Computed values

- hydroxylated monoclinic HfO2(-111) slab carrying 2.3 terminal OH groups, 2.3 bridging OH groups and 2.3 H2O molecules per square nanometer of surface, N atom (in C6H19HfN3; bonded to 2 C and Hf) of reacted Hf(NMe2)4 (split into C6H19HfN3 (with H from the slab, on Hf and O) and C2H7N (with H from the slab, with no bond to the surface)), at a coverage of 0.76/nm²: r2SCAN+rVV10 (remark: other products may be lower) bond length d(N-C) 1.45 Å, bond length d(N-Hf) 2.06 Å, height relative to the topmost heavy atom of the surface before adsorption 1.6 Å
- surface-hydroxylated m-ZrO2(-111) (4.5 OH_br/nm²), N atom (bonded to 2 C and Zr, and to Zr of the surface; one of 2 alike) of intact adsorbed ZrCp(NMe2)3, at a coverage of 0.75/nm²: r2SCAN+rVV10 (remark: partly dissociated, with a bond stretched by over 18%; a bond of the surface opens) bond length d(N-C) 1.48 Å, bond length d(N-Zr) 2.25 Å, adsorbate–substrate bond distance d(N–Zr) 2.43 Å, height relative to the topmost heavy atom of the surface before adsorption 1.1 Å
- 4H-SiC [P6_3mc, No. 186], nitrogen interstitial defect adjacent to nitrogen at the carbon position, 4H host, defect with charge +1 and Cs point-group symmetry: r²SCAN N–C bond length at the defect 1.386 Å, mean separation of 2 neighboring silicon atoms from the defect's nitrogen atom closest to silicon 1.847 Å, net spin magnetic moment 1 μB
- Ge(100)-(2×1), with one OH and one H on each dimer, and every OH on the same side of the row, N atom (in C6H18N3Sn; bonded to 2 C and Sn; one of 3 alike) of the adsorbed product of the step O-H* + Sn(NMe2)4 → O-Sn(NMe2)3* + HNMe2, coverage 0.78 per nm²: r2SCAN+rVV10 (remark: the product may have lower forms) bond length d(N-C) 1.45 Å, bond length d(N-Sn) 2.00 Å, height relative to the topmost heavy atom of the surface before adsorption 2.4 Å
- OH/H-terminated Si(100)-(2×1) (one of each per dimer, all OH on the same side of the dimer row), N atom (bonded to 2 C and Hf; one of 4 alike) of intact adsorbed Hf(NEtMe)4, at a coverage of 0.42/nm²: r2SCAN+rVV10 (remark: the surface is metastable, as it has a lower form; at best metastable, as a reacted form is lower) bond length d(N-C) 1.45 Å, bond length d(N-Hf) 2.02 Å, height relative to the topmost heavy atom of the surface before adsorption 4.4 Å